Simulation summary

compound  symmetry  functional  remark  adsorption energy of O less that of OOH by RPBE [eV]
orthorhombic TaNiAs  Pnma  RPBE  −4.31 eV on another face  -3.15